First-principles data

Σ7 (21-30)[0001] symmetric tilt grain boundary in hcp Re; r²SCAN; shortest Re-Re distance: 2.49 Å